| crystal | space group | case | functional | result |
|---|---|---|---|---|
| RbGaSbH | P3m1 | - | r2SCAN | calculated band gap 1.04 eV |
| CsSnH2Br | Cm | - | PBEsol+D3 | hole mass (harmonic mean over directions) 0.624 m_e |
| Sb4Se3 | R-3m | -1% uniaxial strain parallel to [1-100] | MACE-MPA-0+D3(BJ) (machine-learned potential) | lowest optical phonon at the zone centre (negative if imaginary) 41.84 cm⁻¹ |
| Mg6SeTe5 | R3 | +2% isotropic strain within the (10-10) plane | rev-vdW-DF2 | calculated smallest direct gap 2.006 eV |